formula, symmetry, method, remark, result
MoNbO8V, "Cm, no. 8", DFT (r2SCAN), -, average bond length from Nb to its 5 closest atoms 1.949 Å
Cu2In2STe3, C2, vdW-DF-cx, doubtful: it includes the strain energy of another functional's geometry, ΔH_f -0.26 eV per atom
Ag2Ta, "Cmcm, no. 63", hybrid DFT (HSE06), -, volume 17.4 Å^3/atom
CdS5Sr4, "I4/mmm, no. 139", r2SCANh, -, calculated lowest direct band-gap energy E_dir 2.878 eV